Computed values

compound	symmetry	system	functional	remark	result
Ca3Ir2Ge4	C2/m	(010) surface, 8.6 Å film	SevenNet-l3i5 (machine-learned potential)	-	surface energy σ 0.77 J/m²
rhombohedral perovskite LaNiO$_{3}$	-	-	PBEsol+DMFT	-	largest long-lived d-shell local moment in the paramagnetic state 0.563 μ_B; max. instantaneous d moment 1.354 μ_B
ordered Ga$_{0.8}$Al$_{0.2}$Sb	I$\bar{4}$, #82	-	PET-OMAD-S (machine-learned potential)	-	C$_{44}$ 35.54 GPa; Hill-averaged Poisson ratio 0.266; empirically estimated Vickers hardness 4.071 GPa; aggregate compressional wave velocity V$_{P}$ 3.990 km/s; v$_{t}$ (polycrystal) 2.255 km/s; θ$_{D}$ from elastic constants 244.0 K
NiCO5	P1	sheet, 2 layers	optB86b-vdW+U	doubtful: the run may have ended in a false, metastable or unconverged electronic or spin state	maximum local spin moment 1.603 μ_B